First-principles data

Calculations on LaDySi (Pnma) with DFT (r2SCAN) yield a formation energy of -0.7 eV per atom.

With DFT (r2SCAN), we obtain for the (0001) facet of NbAsSeS (R-3m) a surface energy of 0.1 J/m².

Calculations on BaAu2Te2 (P-3m1) with hybrid DFT (HSE06) yield a calculated band gap of 0.0 eV.

With DFT (PBE), we obtain for CsLa8Sb4 (P4/mmm) (no spin) a calculated band gap of 0.0 eV.